First-principles data

Q: What does LAK on r2SCAN geometries give for an O atom (bonded to 1 In, 1 Ga and 1 Zn; 1.65 Å from the defect) at interstitial H (charge +1; as a hydroxyl; nearest metals Zn at 2.2 Å, In at 2.4 Å, In at 2.6 Å, Ga at 2.6 Å and In at 2.9 Å) in amorphous InGaZnO_x (In/Ga/Zn molar ratio 3/1/1) (remark: such values missed their lab check; a learned potential made the glass)?
A: The ¹⁷O quadrupolar coupling constant C_Q is -4.10 MHz.

Task: estimate the rev-vdW-DF2 result for the reaction AlH3(N(CH3)3)* → AlH2(N(CH3)3)* + H* on Al-terminated Al3Ta(110) precovered with 7.2 CH3 per nm² (in-plane cell area 1.4 nm²) (remark: this method missed its lab check on clean surfaces' barriers; the layer has a lower arrangement that the search missed; only an estimate, as no saddle converged; the clean surface's value is doubtful).
Answer: transition-state energy relative to that on the clean surface, both referenced to the gas phase 0.42 eV

Q: What does r2SCAN+rVV10//rev-vdW-DF2 give for CH3CH2OH(ads) → CH3CHOH(ads) + H(ads) on acetylacetonate-covered Mo(110) (2.3 ligands/nm²) (1.75 nm² cell, acac: acetylacetonate) (remark: the same calculation in rev-vdW-DF2 missed its lab check on clean surfaces' barriers; the layer has a lower arrangement that the search missed)?
A: The forward barrier E_a,fwd, referenced to the adsorbed reactant is 1.07 eV and the reverse barrier referenced to the products adsorbed separately is 1.36 eV.

Q: What does DD-r2SCAN give for Si on the Hf site next to N at the O position (SiHf–NO) in hafnium orthosilicate (HfSiO4) (I41/amd, #141) (global-minimum configuration found for each charge state) (remark: not checked against measurements)?
A: The lowest eigenvalue of the elastic dipole tensor in charge state -1, with the Fermi level at the VBM (positive for lattice expansion) is -16.7 eV, the P_2 (principal elastic dipole components ordered P_1 ≤ P_2 ≤ P_3, positive = expansive), q = -1, E_F = E_VBM is -7.1 eV and the largest eigenvalue of the defect force-dipole tensor at charge -1, with the Fermi level at the valence band edge (positive when the defect expands the lattice) is 7.1 eV.

Q: What does RPBE//rev-vdW-DF2 give for the cleavage of Cu(C2H5)* into Cu(C2H4)* and H* on Al/Cu-terminated η2-CuAl(001) (setting with b shortest and a longest) (remark: the barrier may be too low, as DFT didn't follow the whole path)?
A: The forward barrier E_a,fwd, referenced to the adsorbed reactant is 0.93 eV.

Task: estimate the r2SCAN+rVV10 result for a surface Si atom (bonded to Si and 2 Ge, and to C of the adsorbate; 2.0 Å below the adsorbate-free surface's top heavy atom) beside reacted AlEt3 (split into C4H10AlCl (with Cl from the slab, with no bond to the surface) and C2H5 (on Si)) on (2×1)-reconstructed Si0.5Ge0.5(100) with each dimer atom capped by a single Cl (coverage 0.82 × 10¹⁴ cm⁻²) (remark: one random arrangement of the alloy; other products may be lower).
Answer: silicon–silicon bond length 2.37 Å, distance from Si to its nearest bonded Ge neighbour 2.40 Å, longest Si–Ge bond length 2.44 Å and distance from surface Si to the bonded C atom of the adsorbate 1.87 Å

Task: estimate the harmonic transition-state theory on rev-vdW-DF2 result for the H-elimination step cyclo[CH(SiH)CHCHCHCH]* → cyclo[CH(Si)CHCHCHCH]* + H* on a Ti5Si3(0001) slab with Si/Ti termination (remark: this method missed its lab check on barriers; the program warned about an electronic state; the barrier may be too low, as DFT didn't follow the whole path; the barrier may be far too high, as the path may not begin at the reactant's lowest pose).
Answer: log10 of the forward rate constant in s⁻¹ at 200 °C 7.5, log10 of the forward rate constant in s⁻¹ at 300 °C 8.6, log10 of the forward rate constant in s⁻¹ at 400 °C 9.3 and base-10 logarithm of the per-site reverse rate constant in s⁻¹ at 300 °C and unit coverages 0.7

Task: estimate the r2SCAN+rVV10 result for a shorted capacitor of polar (Pca21) Hf0.5Zr0.5O2 (111) between Pt(111) electrodes (6 cation planes thick, ordered alloy, fcc Pt strained to fit the film, abrupt single-domain model, polarization counted from cubic fluorite, with Si in place of all the outermost cations at its top interface) (remark: not checked against measurements; an electrode reconstructed; rough, as the potential in the film isn't linear).
Answer: change in mean electron barrier of both interfaces on polarization reversal (P_up − P_down) -0.98 eV

Task: estimate the r2SCAN+rVV10 result for the band of the scissor of PH2 bonded to Si (one mode per cell) at the reacting site after the step PH3(g) → PH2* + H* (at the two atoms of one dimer (bare Si and bare Si)) on bare Si(001)-2×1 (in-plane cell area of 2.4 nm²) (remark: not checked against measurements; the product may have lower forms).
Answer: infrared intensity per cell for polarization perpendicular to the surface 2.1 km/mol

Task: estimate the r2SCAN ΔSCF on r2SCAN+rVV10 geometries result for a surface O atom (bonded to H and Al; accepting an H bond from N, donating an H bond to O; level with the adsorbate-free surface's top heavy atom) beside reacted HNMe2 (turned into C2H8N (with H from the slab, with no bond to the surface)) on AlN(0001), with OH on three in four of the top Al atoms and H2O on the rest (coverage 1.00 per nm²) (remark: its lab check passed, but had no case like this; the slab has an unscreened polarization field; the surface is metastable, as it has a lower form; the slab's own field lowers the top's lines by roughly 0.55 eV against the substrate's; other products may be lower).
Answer: O 1s BE (vs. E_vac of the adsorbate-free surface, one-point calibration to experiment) 536.06 eV

Q: What does r2SCAN ΔSCF on r2SCAN+rVV10 geometries give for a C atom (in C3H9Si; bonded to 3 H and Si, and to Ru of the surface; one of 2 alike) of the adsorbed product of the step SiMe3(NMe2) → SiMe3* + NMe2* on bare Ru(0001) surface (coverage 0.99 × 10¹⁴ cm⁻²) (remark: its lab check passed, but had no case like this; the product may have lower forms)?
A: The E_B(C 1s) (E_F = 0, calibrated to one experimental line) is 283.78 eV.

Q: What does r2SCAN with semicore states give for an O atom (bonded to 1 In, 1 Ga and 2 Zn at 1.87 to 2.52 Å) in amorphous InGaZnO_x (In/Ga/Zn molar ratio 1/1/4) (no defects, quench #6) (remark: such values missed their lab check; a learned potential made the glass)?
A: The ¹⁷O quadrupolar coupling constant C_Q is 1.41 MHz.